* SrPtSn in Pnma, (101)-oriented surface: r²SCAN E_vac − EF 2.49 eV
* B2 NiGa in Pm-3m, (110) surface, no spin: r²SCAN E_vac − EF 4.83 eV
* AgGa in Pnma, (100)-oriented surface: RPBE E_vac − EF 4.04 eV
* TiRhSi in Pnma, (201)-oriented surface: r²SCAN E_vac − EF 4.25 eV
* CeRh2Au in Fm-3m, (331)-oriented surface: r²SCAN E_vac − EF 3.41 eV
* Sr4GaSb in Pnma, (210)-oriented surface: r2SCAN+rVV10 E_vac − EF 2.98 eV
* HfWSi in Pnma, (112)-oriented surface: r²SCAN E_vac − EF 4.31 eV
* Zr2NiAl3 in R-3m, (11-23)-oriented surface: r2SCAN+rVV10 E_vac − EF 4.08 eV
* CoNi7Si8 in P-1, (001)-oriented surface, spin-unpolarized: GGA-PBEsol E_vac − EF 4.82 eV
* YIr2Si2 in I4/mmm, (001)-oriented surface: GGA-PBEsol E_vac − EF 2.94 eV
* CaSc4Au5 in P4/mmm, (105) surface: r²SCAN E_vac − EF 3.52 eV
* Sr3Ag2Ga9 in Immm, (012)-oriented surface: r²SCAN E_vac − EF 3.55 eV
* NbWB in Cmcm, (111) surface: r²SCAN E_vac − EF 4.64 eV
* Bi (elemental bismuth) in P6/mmm, (0001)-oriented surface: r²SCAN E_vac − EF 3.92 eV; vs expt.: Bi (R-3m): work function 4.4 eV (average of many determinations)
* Ta3Cu2 in I4/mmm, (001)-oriented surface: r2SCAN+rVV10 E_vac − EF 4.82 eV
* TmMnGe in Pnma, (112) surface: r²SCAN E_vac − EF 3.79 eV
* Sc2AlH2 in P-3m1, (01-11)-oriented surface: r²SCAN E_vac − EF 3.48 eV
* Rh3B in Pnma, (031)-oriented surface: r²SCAN E_vac − EF 5.21 eV
* YPd4Si2 in Pnma, (010)-oriented surface: r²SCAN E_vac − EF 4.24 eV
* Ir2Zn2B in Cmcm, (010)-oriented surface: r²SCAN E_vac − EF 3.74 eV
* hcp Hf in P63/mmc, (11-22) surface: r2SCAN+rVV10 E_vac − EF 3.76 eV; vs expt.: Hf (P63/mmc): work function 3.53 eV (thermal work function, thermionic)
* Zr5Ge3 in P6_3/mcm, (11-22)-oriented surface: r²SCAN E_vac − EF 3.67 eV
* La4Ge5Si2 in P2/m, (001)-oriented surface: r²SCAN E_vac − EF 3.30 eV
* VFeSb in F-43m, (100)-oriented surface: r²SCAN E_vac − EF 3.59 eV
* Ti3Pd7 in P4/mmm, (111)-oriented surface: r²SCAN E_vac − EF 4.40 eV
* ScTa4C4 in I4/m, (001)-oriented surface: r²SCAN E_vac − EF 3.55 eV
* Hg8Cd7PtO16 in C2/m, (120)-oriented surface: r²SCAN E_vac − EF 4.60 eV
* A15 Mo3Si in Pm-3n, (210) surface: r²SCAN E_vac − EF 4.43 eV
* Pt3CuZn4 in I4/mmm, (101) surface: r²SCAN E_vac − EF 4.53 eV
* TlSnTe2 in P-3m1, (01-12)-oriented surface: r2SCAN+rVV10 E_vac − EF 4.43 eV
* Ru5CuAl6 in Immm, (101)-oriented surface: RPBE E_vac − EF 4.18 eV
* SrB4 in P4/mbm, (201)-oriented surface: r2SCAN+rVV10 E_vac − EF 2.60 eV